1. Sr2CdIn3 (Cm): r2SCAN+rVV10 equilibrium crystal shape (ECS) elongation 1.15, flatness of the Wulff construction 1.092, mean surface energy of the equilibrium morphology 0.78 J/m^2, formation energy of a 5-nanometer particle -0.386 eV atom⁻¹, particle sphericity from the Wulff construction 0.92
2. SmPd3Te4 (Pm-3n): r2SCAN enthalpy of formation -0.68 eV atom⁻¹
3. Bi5Ca3Pd6 (Immm): r2SCAN D_calc 9.37 g/cc, energy above the convex hull of competing phases 26 meV atom⁻¹, cohesion energy 3.62 eV atom⁻¹, electronic DOS g(E_F) 0.41 per eV per atom
4. Ag2CdSnTe4 (I-4): a search for surface states (r2SCAN+rVV10) (remark: may differ on a face or cut of like energy; a learned potential puts a cut that couldn't be used 0.07 J/m² lower; a narrow gap among heavy atoms, without spin-orbit coupling) calculated part of the energy gap E_g taken up by surface states 0.00 eV, calculated intrusion of filled surface bands into the bulk gap 0.00 eV, calculated in-gap extent of unoccupied surface states below the bulk CBM 0.00 eV
5. Pd5PtSi (102) surface (P4/mmm): r2SCAN specific surface energy 1.76 J/m^2
6. Cl7RhSe2 (110) surface (P21/c): r2SCAN+rVV10 specific surface energy 0.15 J/m^2
7. CdCu18P18Sr17 (11-21) surface (P-3m1): r2SCAN specific surface energy 0.95 J/m^2
8. AlGe3Ru4 (12-32) surface (R3): r2SCAN specific surface energy 2.19 J/m^2
9. wurtzite CdTe (P63mc), Sn substitutional on Te: r2SCAN+rVV10, against HSE06's band edges donor CTL below the CB minimum 1.15 eV, energy of the defect's acceptor level (E_VBM = 0) 0.93 eV, distance of the deepest charge transition level from the closer band edge 0.69 eV
10. MnO32Y15 (Cm): r2SCAN G 60 GPa, Young's modulus 158 GPa
11. Al2O11Te4 (P21/c): the study of doping limits (r2SCAN, against HSE06's band edges) E_C − E_F at the n-type doping limit 0.79 eV
12. LaPdTl (P-62m): r2SCAN bulk modulus K 79 GPa
13. LaSi (Cmcm): r2SCAN mean formation energy of a set of vacancies 1.72 eV
14. Cd32ClTe32 (P-43m), no spin: r2SCAN+rVV10 volume per atom 34.4 Å^3/atom
15. ThGe2 (Cmmm): r2SCAN+rVV10 D_calc 8.98 g/cc, energy above the convex hull of competing phases -51 meV atom⁻¹, cohesion energy 5.52 eV atom⁻¹, electronic DOS g(E_F) 0.32 per eV per atom [lab value: ThGe2 (orthorhombic): density 8.64 g/cm³]
16. PaSbO5 (C2/c): r2SCAN volume per atom 14.1 Å^3/atom